Computed values

HSE06 hybrid DFT run on PbLi2F6 (P-31m, trigonal) finished: average electron effective mass = 0.86 m_e
SOGGA run on GaAgGeS4 (I-4, tetragonal) finished: E_form = -0.4 eV/atom
r2SCAN meta-GGA run on Al2Rh3Fe (P4/mmm, tetragonal) finished: density of electronic states g(E) within roughly 0.2 eV on either side of the Fermi level = 0.362 states/eV per atom, DOS spin polarization near E_F = -44.98 %, largest single-site spin moment (m_max) = 3.445 μ_B
r2SCAN meta-GGA run on GaZnCoPt (F-43m, cubic) (remark: not the ground state) finished: density of electronic states g(E) within roughly 0.2 eV on either side of the Fermi level = 0.402 states/eV per atom, average electron speed at the Fermi level = 7.134 10⁵ m/s, DOS spin polarization near E_F = -22.71 %, largest single-site spin moment (m_max) = 1.503 μ_B
DFT (PBEsol) run on Ca6PtAg (Amm2) finished: lowest ω_opt(Γ) (< 0 if imaginary) = 56.88 cm-1
r2SCAN+rVV10 run on W4CuAgAl6 (C2/m) finished: volume per atom = 15 Å3/atom
GW (G0W0 from r2SCAN) run on In2BaP2 (P6_3/mmc, hexagonal) finished: computed lowest direct band-gap energy E_dir = 0.726 eV
optB88-vdW run on In2ScNaCl6 (R3, rhombohedral) (remark: doubtful) finished: volume per atom = 26 Å3/atom
SOGGA run on In2Al2PBi3 (P3m1, trigonal) finished: computed band-gap energy = 0.0 eV
rVV10+SOC run on Lu6AlGaN2 (Fm-3m), on the lattice of Sc6AlGaN2 finished: density of electronic states g(E) within roughly 0.2 eV on either side of the Fermi level = 0.311 states/eV per atom
DFT (PBEsol) run on Al3GaSbAs3 (R3m, rhombohedral) (remark: without LO-TO splitting) finished: highest optical phonon frequency at Γ = 361 cm-1
DFT (PBEsol) run on Ta2NbN3 (Ima2) finished: density of electronic states g(E) within roughly 0.4 eV on either side of the Fermi level = 0.126 states/eV per atom, polycrystalline shear modulus in the Voigt-Reuss-Hill approximation = 188.9 GPa, polycrystalline Young's modulus (Hill) = 473.2 GPa, Poisson's ratio ν_H in the Hill approximation = 0.253, polycrystalline longitudinal elastic wave velocity v_l = 6.829 km s⁻¹, aggregate shear-wave velocity V_S = 3.929 km s⁻¹